Simulation summary

RPBE//rev-vdW-DF2 predicts that the reaction CH3CHCH2* → CH3CHCH* + H* on Si-terminated C54-TiSi2(111) (remark: not checked against measurements) has an energy of reaction with all species adsorbed separately of 0.12 eV.

rev-vdW-DF2//r²SCAN+rVV10 predicts that the etch step (*O)SiCl3 + HCl(g) + H2O(g) → *OH + H2O(g) + SiCl4(g) (HCl breaking the last Si-O back bond, with H2O as the proton's relay; once the site has reacted with 2 HCl) on amorphous SiO$_{2}$ surface with a coverage of 4.1 OH/nm² (Si center, neighbors before reaction O (1.61 Å), Cl (2.01 Å), Cl (2.03 Å) and Cl (2.04 Å), scission of the 1.61 Å bond, 1.45 nm² cell) (remark: not checked against measurements; a proton is already shared or passed in the adsorbed state; one patch of a glass that a learned potential made; one site of one small amorphous model; the surface is metastable, as it has a lower form) has a ΔE$_{ads}$ of the co-adsorbed reactant pair (negative if favorable) of -1.10 eV.

PBEsol (partly with r²SCAN force constants) + T-matrix and Boltzmann transport gives a lanthanum-for-gallium substitution (La$_{\mathrm{Ga}}$) in Ga1 In1 O4 Zn1 [R3m] (ordered supercell, charge state 0, 1E+20 defects/cc, isotropic average) (remark: the same calculation in r2SCAN missed its lab check; the real, disordered material conducts heat much less well) a k$_{L}$ (T = 200 K) of 27.7 W/(m·K), a k$_{L}$ (T = 400 K) of 12.9 W/(m·K) and a k$_{L}$ (T = 600 K) of 8.51 W/(m·K).

optB88-vdW on rev-vdW-DF2 geometries gives an ordered monolayer of the carboxylic acid C13H23F3O2 (R-COOH → RCOO* + ½ H2, R = 12,12,12-trifluorododecyl) on pristine Ru(0001) (molecular coverage 3.97 nm⁻², 1 per periodic cell) (remark: not checked against measurements) a reaction energy per molecule relative to the uncoated surface and gas-phase molecules (negative = favorable) of -2.81 eV.